DFT results

With DFT-r2SCAN, we obtain for Al3Co4Fe (space group Im-3m) a B_0 of 202 GPa.

Calculations on YBe2 (space group Fd-3m) with r2SCAN, harmonic yield a lowest zone-center optical phonon frequency from r2SCAN (imaginary modes shown as negative) of 144 1/cm, a r2SCAN maximum zone-center phonon frequency without the nonanalytic correction of 461 1/cm, a min. cell-doubling phonon freq. (r2SCAN, imaginary as negative) of 95 1/cm, a largest imaginary phonon frequency (r2SCAN, given as negative, 0 if none) of 0 1/cm, a highest lattice vibrational frequency from the r2SCAN meta-GGA of 461 1/cm and an average phonon frequency (r2SCAN) of 271 1/cm.

Calculations on the (221) surface of Hf2NbSi2 (space group P4/mbm) with DFT-r2SCAN yield a specific surface energy of 2.38 J m-2.

Calculations on the (110) surface of CuInSiS4 (space group I-4) with the study of adsorption in HSE06 (starting from r2SCAN+rVV10's structures) yield a HSE06 adsorption energy of H of -0.22 eV.